Calculations on HgZn₂Pb (space group #216) with LDA yield a volume per atom of 20.5 A^3/atom. Calculations on CaBaZr₂O₆ (space group #38) with LDA yield a calculated band gap Eg of 3.32 eV.